Simulation summary

crystal, symmetry, method, bulk modulus [GPa]
YAgSi, "P-62m, #189", r2SCAN, 94